Calculated properties

gaseous Fe(OH)(Me-amd), name: (N,N'-dimethylacetamidinato)(hydroxo)iron
functional: G0W0@ωB97X-D3(BJ)//ωB97X-D3(BJ)
remark: not checked against measurements
binding energy of occupied level 25, counted from the highest, with levels of like energy grouped: 15.7 eV
binding energy of occupied level 26, counted from the highest, with levels of like energy grouped: 15.8 eV
binding energy of occupied level 27, counted from the highest, with levels of like energy grouped: 16.4 eV
binding energy of occupied level 28, counted from the highest, with levels of like energy grouped: 16.4 eV
binding energy of occupied level 29, counted from the highest, with levels of like energy grouped: 16.5 eV
binding energy of occupied level 30, counted from the highest, with levels of like energy grouped: 17.4 eV